First-principles data

a Cu self-adatom on Cu(111) in the presence of 0.25 ML S was studied in RPBE (remark: not checked against measurements; the added element's arrangement is assumed), where its activation energy for adatom hopping along the easiest direction equals 0.553 eV.
The reaction Ru(PhEt)(Et-chd·H)* + H2 → RuH(PhEt)* + Et-chd·H2 on amorphous TiO2 slab with a coverage of 4.1 OH nm⁻², holding the O-Ru(PhEt)(Et-chd·H)* complex from addition of Ru(PhEt)(Et-chd) to O-H* (1.46 nm² surface unit cell) was studied in r2SCAN+rVV10 (remark: not checked against measurements; a higher saddle may lie on the way; a lower path may exist; one patch of a glass that a learned potential made; the precursor's own reaction is doubtful; the saddle may be that of another motion), where its activation barrier relative to the adsorbed state equals 1.28 eV and its ΔETS (vs. separated reactants) equals 1.19 eV.
the reaction Ru(chd)(CO)3* + O* → Ru(chd)(CO)2* + CO2* on Ru(0001) precovered with 7.5 O per nm² (1.59 nm² cell, chd: 1,3-cyclohexadiene) was studied in optB88-vdW//rev-vdW-DF2 (remark: the same calculation in rev-vdW-DF2 missed its lab check on clean surfaces' barriers; the barrier may be too low, as DFT didn't follow the whole path; DFT didn't follow the whole path), where its barrier height from the separately adsorbed reactants equals 2.03 eV.
Cl loss from MoCl5* to give MoCl4* and Cl* on the Si-terminated (110) facet of Mo3Si already carrying 5.2 I adatoms per nm² (1.35 nm² surface supercell) was studied in harmonic transition-state theory on rev-vdW-DF2 (remark: this method missed its lab check on clean surfaces' barriers; an adsorbed state may be short-lived; may be too fast, as any rise to the separated fragments isn't counted), where its log10(kf/s⁻¹) at 200 °C equals 8.3, its log10(kf/s⁻¹) at 300 °C equals 9.1 and its log10(kf/s⁻¹) at 400 °C equals 9.7.
Within HSE06 on r2SCAN geometries, an O atom (bonded to 1 In, 2 Ga and 1 Zn; 3.67 Å from the defect) at interstitial H (charge -1; as H on metal; nearest metals Zn at 1.7 Å, In at 1.8 Å, Ga at 3.0 Å, Zn at 3.0 Å and Ga at 3.5 Å) in a-InGaZnO4 cooled at a rate of 270 × 10¹² K/s (remark: such values missed their lab check; a learned potential made the glass; usually not the lowest form at this charge) is found to have a ¹⁷O quadrupolar coupling constant C_Q of 3.68 MHz.
Within PBEsol, the Σ15 (5-12)[11-2] symmetric tilt grain boundary in diamond-cubic Si (remark: not checked against measurements; may depend on the cell's size) is found to have a GBE (grain boundary energy) of 0.698 J m-2.
The point defect Si_Ga in zincblende GaSb (defects of charge +1 at 1 × 10²⁰ cm⁻³, no scattering by free electrons or holes) was studied in PBEsol (partly with r2SCAN force constants) + T-matrix and Boltzmann transport (remark: the same calculation in r2SCAN missed its lab check on dopants that give free carriers; the defect's scattering is probably a little low; the host's gap nearly or wholly closes in this functional), where its lattice thermal conductivity at 300 K with a boundary scattering length of 20 nm equals 3.71 W/m·K, its lattice thermal conductivity at 300 K with a boundary scattering length of 100 nm equals 7.96 W/m·K and its lattice thermal conductivity at 300 K with a boundary scattering length of 1000 nm equals 16.2 W/m·K.
The point defect Li_Ga in wurtzite GaN (P63mc, No. 186) (charge -1, spin 1/2, about C3v symmetry, nucleus: Ga with 4 N at 1.93 to 1.96 Å, 1.94 Å from the atom with the most spin, mean of 3 alike) was studied in HSE06 (remark: the isotropic part lacks core polarization), where its smallest-magnitude principal value of the ⁶⁹Ga hyperfine tensor equals -92.8 MHz, its ⁶⁹Ga A-tensor eigenvalue of intermediate magnitude equals -93.3 MHz and its largest-magnitude principal value of the ⁶⁹Ga hyperfine tensor equals -94.2 MHz.
Within ωB97M-V/SMD//B3LYP-D4, the oxidation of the Si–Ge bond in SiGe (modeled as the cluster Si(GeH3)(OH)2-GeH3) by H2O2 together with H3O⁺ in water (extra explicit H2O: 3, etchant: 1 M and preassociated, oxidation: multistep) (remark: this method missed its lab check) is found to have an E_elec(RC) rel. to isolated reactants of -53.2 kJ mol⁻¹, an electronic energy change from the isolated reactants to the first TS (silicon–oxygen bond formation and 2 hydrogen transfers) of -0.6 kJ mol⁻¹, an E_elec rel. to isolated reactants (INT, adduct) of -12.9 kJ mol⁻¹, an electronic energy of the second transition state relative to the separated reactants (Ge-O forms, Si-Ge breaks, O-O breaks and H transfer) of 24.3 kJ/mol and an Eel(product complex) − Eel(separated reactants) of -531.2 kJ mol⁻¹.
C at the coincidence interface of Mo(110) with N-terminated TiN(111) (most stable site, one solute atom per 0.98 nm², matched at 14:13 surface cells, rotated by 0.8°, TiN strained by 0.2% and -2.7%) was studied in r2SCAN (remark: an idealized interface, with no sites tried inside the TiN), where its closest C-Mo separation at the solute atom equals 2.04 Å, its Bader charge of the C solute equals -1.57 e and its Voronoi volume of the C solute equals 9.3 Å3.
gaseous MoH (name: molybdenum monohydride) was studied in ωB97M-V//ωB97X-D3(BJ), where its proportion of Mo 5s character in the vertically ionised molecular orbital equals 62 %, its proportion of Mo 4d character in the vertically ionised molecular orbital equals 31 %, its proportion of H 1s character in the vertically ionised molecular orbital equals 4 % and its RMS radius of the orbital vacated by vertical ionization equals 1.8 Å.
Within r2SCAN, an O atom (bonded to 1 In and 2 Ga; to 1 In, 1 Ga and 1 Zn without the defect; 2.31 Å from the defect) at an O vacancy (charge +2; the missing O was bonded to 1 In and 2 Ga; nearest metals Ga at 2.2 Å, In at 2.6 Å, Ga at 3.0 Å, Zn at 3.4 Å and In at 3.5 Å) in amorphous In-Ga-Zn oxide (In:Ga:Zn = 1:3:2) (remark: not checked against measurements; a learned potential made the glass; includes a lasting rearrangement of the glass; without the cell's charged background, about 0.2 eV higher per unit of positive charge; with the core hole its sign may differ) is found to have an initial-state contribution to the O 1s binding energy shift from the average over O atoms in the defect-free film of 0.66 eV and an O 1s binding energy shift without final-state effects, relative to the same atom in the absence of the defect of 0.53 eV.